Calculated properties

Formula & Symmetry & Functional & Result \\
\hline
ordered HgI$_{0.5}$Br$_{1.5}$ & Pmc2$_1$, no. 26 & HSE & calculated smallest valence-to-conduction band separation at the same k-point 3.09 eV \\
Ba$_3$NF$_3$ & Pm-3m, no. 221 & HSE & calculated smallest valence-to-conduction band separation at the same k-point 1.62 eV; density 4.77 g/cc; energy relative to competing phases 113 meV atom⁻¹ \\
CuCdI$_3$ & P-3m1, no. 164 & r2SCAN+rVV10 & formation enthalpy -0.5 eV per atom \\
SrMgP2Se6 & Pc & r2SCAN+rVV10 & cell volume per atom 25 A^3/atom \\
CsGdHgS3 & Cmcm & r2SCAN+rVV10 & magnetic moment per atom 0.0 μB per atom \\
CsTaS$_5$ & P2$_1$, no. 4 & r2SCAN+rVV10 & cell volume per atom 28 A^3/atom \\
Cs$_3$NaS & P6$_3$/mmc, no. 194 & GGA-PBE & cell volume per atom 72 A^3/atom \\
Cs$_2$Ba$_2$PtPo$_2$ & R-3m, no. 166 & r²SCAN & magnetic moment per atom 0.0 μB per atom \\